elementary step SiCl4* + * → SiCl3* + Cl* on Mo5Si3(110) with Si termination | optB88-vdW//rev-vdW-DF2 (remark: the same calculation in rev-vdW-DF2 missed its lab check) | activation barrier from the adsorbed reactant 0.58 eV | energy of the transition state relative to the gas-phase reactant 0.07 eV
amorphous InGaZnO4, O atom (bonded to 4 Zn; 3.64 Å from the defect) at interstitial H (charge -1; as H on metal; nearest metals Zn at 1.8 Å, In at 1.8 Å, In at 2.6 Å, In at 3.2 Å and Ga at 3.3 Å) | r²SCAN (remark: not checked against measurements; a learned potential made the glass; usually not the lowest form at this charge; includes a lasting rearrangement of the glass; without the cell's charged background, about 0.2 eV higher per unit of positive charge; with the core hole its sign may differ) | initial-state O 1s binding-energy shift (relative to its element's mean in the defect-free film) -0.06 eV | initial-state O 1s binding-energy shift (relative to the same atom without the defect) -0.05 eV
Mo(110)-(2×1) with 0.5 ML of O in threefold hollow sites, F atom (bonded to 3 Mo of the surface; one of 2 alike) of reacted F2 (split into 2 × F (on Mo)), adsorbed at an areal density of 0.89/nm² | r2SCAN ΔSCF on r2SCAN+rVV10 geometries (remark: not checked against measurements; other products may be lower) | core-level F 1s binding-energy shift (relative to F bonded to F in gaseous F2, after adding the adsorbate-free surface's work function) -7.27 eV | initial-state part of the F 1s shift (relative to F bonded to F in gaseous F2, after adding the adsorbate-free surface's work function) -2.37 eV | final-state (screening) part of the F 1s shift (relative to F bonded to F in gaseous F2, after adding the adsorbate-free surface's work function) -4.90 eV
a-Si3N4, reaction Si-N + NH3 → Si-NH2 + H-N of one molecule with one Si-N bond, via the lowest-energy TS located among the bonds studied | rev-vdW-DF2 on r2SCAN+rVV10 geometries (remark: barely checked against measurements; a learned potential made the glass; probably about 0.2 eV too low, to judge by coupled cluster on molecules; the attacked bond doesn't fully break) | activation barrier (from the molecule's lowest state beside the bond) 1.30 eV
rutile TiO2 supercell (16 formula units) containing 1 oxygen vacancy and 2 Al substituting for Ti, most stable configuration found, pseudomorphic (001) film on RuO2, Cm symmetry, parent rutile axes a ≤ b, monodomain, 0 K, fixed strain | GGA-PBEsol (remark: the same calculation in r2SCAN+rVV10 missed its lab check; the rutile cell can't hold a distortion that may lower it; functionals disagree on whether it's polar; the cell is polar, so this may be a frozen ferroelectric's response; r2SCAN+rVV10 missed a lab check of how strain shifts anatase's soft mode; undoped rutile TiO2 comes out much too soft) | polarization induced by 1 MV/cm (normal to the film, in the softer sense) 23.31 μC/cm² | energy density stored at 1 MV/cm (normal to the film, in the softer sense) 6.45 J/cm³
single Al atom on suspended 1H-MoS2 monolayer with three S-column vacancies surrounding a single ring | RPBE on r2SCAN+rVV10 geometries (remark: not checked against measurements; leaving the opening costs more) | barrier to pass through the sheet from where it lands 1.27 eV
Si-Si bond oxidation by H2O2 in water (silicon cluster model SiF3-SiH3), with 3 extra water molecules treated explicitly, 1 mol L⁻¹ etchant, oxidation via a multistep mechanism | ωB97M-V/C-PCM//B3LYP-D4 (remark: this method missed its lab check; in ωB97M-V/SMD it lies below a neighboring minimum, so is no barrier from that side) | Gibbs energy of the second transition state relative to the separated reactants (H transfer, 25 °C) 34.4 kJ/mol
antipolar orthorhombic (Pbca) HfO2 co-doped with 6.25 cat.% Gd and 6.25 cat.% Ta, zero stress, one Hf28Gd2Ta2O64 special quasirandom structure (SQS) | r2SCAN+rVV10 | mean Bader charge of Gd 2.21 e | mean Bader charge of Hf 2.73 e | mean Bader charge of Ta 3.04 e | mean Bader charge of O -1.36 e
Be-substituted rocksalt MgO (1 Be_Mg per 16-f.u. cell), space group R3m, zero stress, pseudocubic axes with a ≤ b ≤ c | GGA-PBEsol (remark: the same calculation in PBEsol on the r2SCAN+rVV10 structure missed its lab check) | optical permittivity along a 3.20 | optical permittivity along b 3.20 | optical permittivity along c 3.20
amorphous In-Ga-O with In:Ga = 3:1, O atom (bonded to 4 In; 2.62 Å from the defect) at an O vacancy holding two H (charge 0; as two H on metals; the missing O was bonded to 3 In; nearest metals In at 1.9 Å, In at 2.1 Å, In at 2.1 Å, In at 3.7 Å and In at 3.7 Å) | r²SCAN (remark: not checked against measurements; a learned potential made the glass; with the core hole its sign may differ) | initial-state O 1s binding-energy shift (relative to its element's mean in the defect-free film) 0.40 eV | initial-state O 1s binding-energy shift (relative to the same atom without the defect) 0.18 eV
oxygen vacancy with incorporated fluorine near the interface between amorphous Al2O3 and the amorphous InGaZnO4 beneath it, 1.4 Å deep in a-Al2O3, measured from interface 2 | r²SCAN (remark: one site in one model; a nearby site is lower; a lower state of another sort isn't counted; a lower structure may be missing; not checked against measurements) | binding energy (positive if bound) relative to interstitial F 4.2 Å into the amorphous Al2O3 (Fermi level at the VBM of amorphous InGaZnO4) 1.88 eV | binding energy (positive if bound) relative to interstitial F 4.2 Å into the amorphous Al2O3 (Fermi level at mid-gap of amorphous InGaZnO4) 1.88 eV | binding energy (positive if bound) relative to interstitial F 4.2 Å into the amorphous Al2O3 (Fermi level at the CBM of amorphous InGaZnO4) 1.88 eV
ordered Hf0.5Zr0.5O2 (space group Pc, #7), Pt_i, ordered alloy, at the energy minimum of the migration path | r²SCAN (remark: a rival form or path lies close; not checked against measurements) | lowest principal value of the elastic dipole (positive if it expands the crystal) (charge +2, Fermi level at the valence band top) 19.9 eV | middle principal value of the elastic dipole (positive if it expands the crystal) (charge +2, Fermi level at the valence band top) 23.6 eV | highest principal value of the elastic dipole (positive if it expands the crystal) (charge +2, Fermi level at the valence band top) 42.9 eV
bare Ru(0001), reaction Hf(NMe2)4 → C8H23HfN4* + H* (by C-H scission; Hf(NMe2)4 = tetrakis(dimethylamido)hafnium) at a full inhibitor layer of HCOOH (bound by HCOOH → CHO2* + ½ H2; 7.6 per nm²), less one molecule per cell,, 1.57 nm² cell | r2SCAN+rVV10 (remark: the inhibitors move aside, over an unknown barrier) | reacting C-H distance at the transition state 1.57 Å | reacting H-Ru distance at the transition state 1.78 Å | reacting C-Ru distance at the transition state 4.13 Å
amorphous HfO2 with 6.7 OH per nm², HfI4 adsorbed on a full inhibitor layer of acetylacetone (enol) (bound by Hacac + OH* → C5H7O2* + H2O; 3.3 per nm²), less one molecule per cell,, 1.19 nm² cell, gas at 10 Pa | transition-state theory on HSE06-D3(BJ)//r2SCAN+rVV10 (remark: not checked against measurements; one patch of a glass that a learned potential made; with estimated vibrations) | log10 of the equilibrium fractional coverage by the intact molecule, ignoring reactions (250 °C) 0.0
gaseous GeCl3(OSiH3)⁺, doublet, cation of: trichloro(siloxy)germane | ωB97X-D3(BJ) (remark: the ion is at best metastable) | Hirshfeld charge on the Ge atom 0.56 e | least positive Hirshfeld charge on one Cl atom 0.01 e | most positive Hirshfeld charge on one Cl atom 0.13 e | Hirshfeld charge on the siloxo ligand 0.29 e | Hirshfeld spin population on the Ge atom 0.02 | lowest Hirshfeld spin population on one Cl atom 0.00
amorphous indium gallium zinc oxide with an atomic ratio of In:Ga:Zn = 3:1:2, In atom (bonded to 5 O; to 6 O without the defect; 3.49 Å from the defect) at an O vacancy holding two H (charge 0; as two H on metals; the missing O was bonded to 1 In, 1 Ga and 2 Zn; nearest metals Zn at 1.9 Å, Ga at 1.9 Å, Zn at 2.2 Å, In at 2.8 Å and Ga at 3.4 Å) | LAK on r2SCAN geometries (remark: such values missed their lab check, which had only other elements; a learned potential made the glass) | quadrupole coupling C_Q of ¹¹⁵In 319 MHz